Calculated properties

Within transition-state theory on r²SCAN+rVV10, one CO2 molecule in glassy TiSi2O6 (at one cell's bottleneck, in a ring of 2 Ti, 4 Si and 6 O atoms, centred 2.3 Å from the nearest atom of the undisturbed glass, closest contact C to O 2.51 Å) (remark: not checked against measurements; a learned potential made the glass; bonds of the glass change; may hold only below about 10^3 Pa; for the intact gas, which may also react with the glass; uncertain by an order of magnitude or more; a real film may be far more permeable) is found to have a cell-specific log10 permeability (mol/(m s Pa), dilute gas, T = 25 °C) of -28.5.

Within transition-state theory on PBE0-D3(BJ) on r²SCAN+rVV10 geometries, one triplet O2 molecule in SiOₓ (amorphous, x = 1.5, cell formula Si44O66) (remark: not checked against measurements; the glass is a bond-switching model; the search can miss sites where the gas takes an electron or reacts; uncertain by an order of magnitude or more; a real film may be far more permeable) is found to have a dilute-gas permeability at 25 °C (log10 of the value in mol/(m s Pa), median of 5 cells) of -29.6, a dilute-gas permeability at 200 °C (log10 of the value in mol/(m s Pa), median of 5 cells) of -24.3, a dilute-gas permeability at 400 °C (log10 of the value in mol/(m s Pa), median of 5 cells) of -21.5 and a dilute-gas permeability at 900 °C (log10 of the value in mol/(m s Pa), median of 5 cells) of -18.6.

One NO molecule in amorphous SiBCN containing 8 atomic percent hydrogen (modeled as Si28B24N54C8H10) was studied in transition-state theory on rev-vdW-DF2 on r²SCAN+rVV10 geometries (remark: not checked against measurements; the glass is a bond-switching model; the search can miss sites where the gas takes an electron or reacts; for the intact gas, which may also react with the glass; may be too low, as a cell with no path isn't counted; uncertain by an order of magnitude or more; a real film may be far more permeable; in some cells what the saddle joins is unconfirmed, or the barrier is only a lower bound for its path, or the top is approximate, as no saddle converged), where its dilute-gas permeability at 200 °C (log10 of the value in mol/(m s Pa), median of 4 cells) equals -24.7 and its dilute-gas permeability at 400 °C (log10 of the value in mol/(m s Pa), median of 4 cells) equals -22.0.

One Cl2 molecule in glassy GeS2 (at one cell's bottleneck, centred 1.77 Å from the nearest atom of the undisturbed glass, closest contact Cl to S 3.04 Å) was studied in transition-state theory on r²SCAN+rVV10 (remark: not checked against measurements; a learned potential made the glass; for the intact gas, which may also react with the glass; the gas reacts beyond the saddle; the barrier is only a lower bound for its path; uncertain by an order of magnitude or more; a real film may be far more permeable), where its cell-specific log10 permeability (mol/(m s Pa), dilute gas, T = 200 °C) equals -20.7 and its cell-specific log10 permeability (mol/(m s Pa), dilute gas, T = 400 °C) equals -19.1.

Within transition-state theory on r²SCAN+rVV10, one Kr atom in amorphous Ga2O3 (at one cell's bottleneck, in a ring of 5 Ga and 5 O atoms, centred 1.58 Å from the nearest atom of the undisturbed glass, closest contact Kr to Ga 2.58 Å) (remark: not checked against measurements; a learned potential made the glass; bonds of the glass change; a lower path may be missing; uncertain by an order of magnitude or more; a real film may be far more permeable) is found to have a cell-specific log10 permeability (mol/(m s Pa), dilute gas, T = 25 °C) of -90.9, a cell-specific log10 permeability (mol/(m s Pa), dilute gas, T = 200 °C) of -62.7 and a cell-specific log10 permeability (mol/(m s Pa), dilute gas, T = 400 °C) of -48.4.

One Ne atom in glassy La2Si2O7 (at one cell's bottleneck, in a ring of 2 La, 3 Si and 5 O atoms, centred 0.88 Å from the nearest atom of the undisturbed glass, closest contact Ne to Si 2.48 Å) was studied in transition-state theory on r²SCAN+rVV10 (remark: not checked against measurements; a learned potential made the glass; bonds of the glass change; uncertain by an order of magnitude or more; a real film may be far more permeable), where its cell-specific log10 permeability (mol/(m s Pa), dilute gas, T = 25 °C) equals -37.0, its cell-specific log10 permeability (mol/(m s Pa), dilute gas, T = 200 °C) equals -28.5, its cell-specific log10 permeability (mol/(m s Pa), dilute gas, T = 400 °C) equals -24.2 and its cell-specific log10 permeability (mol/(m s Pa), dilute gas, T = 900 °C) equals -19.8.

Within transition-state theory on r²SCAN+rVV10, one H2 molecule in glassy As2Se3 (at one cell's bottleneck, centred 2.39 Å from the nearest atom of the undisturbed glass, closest contact H to Se 2.46 Å) (remark: not checked against measurements; a learned potential made the glass; a lower path may be missing; the top is approximate, as no saddle converged; uncertain by an order of magnitude or more; a real film may be far more permeable) is found to have a cell-specific log10 permeability (mol/(m s Pa), dilute gas, T = 25 °C) of -21.8, a cell-specific log10 permeability (mol/(m s Pa), dilute gas, T = 200 °C) of -18.5 and a cell-specific log10 permeability (mol/(m s Pa), dilute gas, T = 400 °C) of -16.8.

One H2O molecule in glassy MgSiO3 (at one cell's bottleneck, in a ring of 2 Mg, 5 Si and 7 O atoms, centred 1.65 Å from the nearest atom of the undisturbed glass, closest contact H to O 1.65 Å) was studied in transition-state theory on r²SCAN+rVV10 (remark: not checked against measurements; a learned potential made the glass; for the intact gas, which may also react with the glass; a lower path may be missing; uncertain by an order of magnitude or more; a real film may be far more permeable), where its cell-specific log10 permeability (mol/(m s Pa), dilute gas, T = 200 °C) equals -22.7, its cell-specific log10 permeability (mol/(m s Pa), dilute gas, T = 400 °C) equals -20.7 and its cell-specific log10 permeability (mol/(m s Pa), dilute gas, T = 900 °C) equals -18.7.

Within transition-state theory on r²SCAN+rVV10, one triplet O2 molecule in glassy GeO2 (at one cell's bottleneck, in a ring of 8 Ge and 8 O atoms, centred 1.44 Å from the nearest atom of the undisturbed glass, closest contact O to O 2.57 Å) (remark: not checked against measurements; a learned potential made the glass; bonds of the glass change; the search can miss sites where the gas takes an electron or reacts; the barrier is only a lower bound for its path; uncertain by an order of magnitude or more; a real film may be far more permeable) is found to have a cell-specific log10 permeability (mol/(m s Pa), dilute gas, T = 25 °C) of -33.1, a cell-specific log10 permeability (mol/(m s Pa), dilute gas, T = 200 °C) of -26.5 and a cell-specific log10 permeability (mol/(m s Pa), dilute gas, T = 400 °C) of -23.0.